crystal & symmetry & case & theory & share of the mode's kinetic energy (on the defect's B) & share of the mode's kinetic energy (on an N 1.52 Å from the defect's B, the higher in share of 2 such) & share of the mode's kinetic energy (on an N 1.52 Å from the defect's B, the lower in share of 2 such) & share of the mode's kinetic energy (on the defect's Be) & share of the mode's kinetic energy (on an N 1.43 Å from the defect's B) & share of the mode's kinetic energy (on an N 1.65 Å from the defect's Be) \\
\hline
wurtzite gallium mononitride & P6_3mc & Be_i-B_Ga, charge 0, C1 but nearly Cs symmetry, local vibrational mode: the 9th highest of 13, in a phonon gap & DFT (r2SCAN) & 0.33 & 0.16 & 0.13 & 0.07 & 0.05 & 0.04 \\